First-principles data

crystal  space group  system  method  remark  result
ZrPbO₃  Amm2  vacancy-mediated O self-diffusion, ion charge: -2, path: the easiest  r²SCAN on a learned potential's paths  -  migration barrier 0.50 eV
bixbyite Y₂O₃  -  vacancy-mediated Zn diffusion on the Y sublattice, 4- charge state  RPA+ on HSE06's orbitals  The guest and the vacancy have formal charges of one sign, so they may repel, and be kept together only by the definition; this method missed its lab check  migration barrier (in all three dimensions) 2.45 eV